Computed values

Formula & Symmetry & System & Method & Remark & Surface energy σ [J/m²] \\
\hline
tetragonal La$_2$MgSi$_2$ & P4/mbm & (110) slab & r²SCAN & - & 1.15 \\
trigonal AlHf$_2$Mn$_8$Nb & P3m1 & (01$\bar{1}$2) slab & r²SCAN & - & 2.14 \\
orthorhombic HfSc$_3$Si$_8$ & Pmm2 & (102) slab & LDA & - & 1.73 \\
Sc7Ge2Te2 & Imm2 & (011) surface & r²SCAN & - & 0.88 \\
Ca2In & Pnma & (102) surface & r2SCAN+rVV10 & perhaps lowered by a distortion & 0.79 \\
tetragonal Ag$_2$AlBO$_4$ & I$\bar{4}$ & (123) slab & r²SCAN & - & 0.77 \\
monoclinic Al$_2$Au$_6$In & C2/c & (001) slab & r²SCAN & - & 0.70 \\
TaSn & P213 & (210) surface & r²SCAN & - & 1.61 \\
Nb2Co3Ga & P63/mmc & (11-21) surface & r²SCAN & - & 2.57 \\
tetragonal Bi$_2$Ga$_4$SnTe & I$\bar{4}$2m & (110) slab & r2SCAN+rVV10 & - & 0.56 \\
orthorhombic Cu$_2$In$_2$MgS$_5$ & C222 & (101) slab & r²SCAN & - & 0.55 \\
trigonal Nb$_7$S$_8$ & P3m1 & (01$\bar{1}$1) slab & r²SCAN & - & 1.00 \\
tetragonal B$_2$MoNb$_2$ & P4/mbm & (201) slab & r²SCAN & - & 3.12 \\
Sc2HfN & Immm & (103) surface & r2SCAN+rVV10 & - & 1.69 \\
orthorhombic ditantalum silicide (Ta$_2$Si) & Fddd & (012) slab & r²SCAN & - & 2.79 \\
tetragonal CdIn$_4$Ni & I4/mcm & (103) slab, treated as non-magnetic & r²SCAN & perhaps lowered by a distortion & 0.59 \\